Within HSE06 hybrid DFT, the (F(O) + F(O)) complex in α-quartz SiO₂ (charge -1, spin 1/2, about C1 symmetry, nucleus: O with 2 Si at 1.59 to 1.68 Å, 3.71 Å from the atom with the most spin) (remark: this charge is never the stable one) is found to have a ¹⁷O A-tensor eigenvalue of smallest magnitude of -40.0 MHz, a ¹⁷O A-tensor eigenvalue of intermediate magnitude of -41.1 MHz, an oxygen-17 hyperfine interaction tensor eigenvalue farthest from zero of -65.0 MHz and a core-polarization contribution to the ¹⁷O isotropic hyperfine coupling constant of 5.66 MHz.
Within HSE06 hybrid DFT, Ge on Al's site next to a vacancy of Al in α-Al2O3 (R-3c) (charge -1, spin 1/2, about C1 symmetry, nucleus: O with 3 Al at 1.87 to 1.99 Å, with the most spin) is found to have a ¹⁷O A-tensor eigenvalue of smallest magnitude of 70.7 MHz, a ¹⁷O A-tensor eigenvalue of intermediate magnitude of 70.8 MHz, an oxygen-17 hyperfine interaction tensor eigenvalue farthest from zero of -302 MHz and a core-polarization contribution to the ¹⁷O isotropic hyperfine coupling constant of 104 MHz.
Within HSE06 hybrid DFT, Auᵢ in monoclinic HfO₂ (charge 0, spin 1/2, about C1 symmetry, nucleus: O with 3 Hf at 2.03 to 2.16 Å, 2.71 Å from the atom with the most spin) (remark: this charge is never the stable one) is found to have a ¹⁷O A-tensor eigenvalue of smallest magnitude of -7.02 MHz, a ¹⁷O A-tensor eigenvalue of intermediate magnitude of -7.08 MHz, an oxygen-17 hyperfine interaction tensor eigenvalue farthest from zero of -32.5 MHz and a core-polarization contribution to the ¹⁷O isotropic hyperfine coupling constant of 6.88 MHz.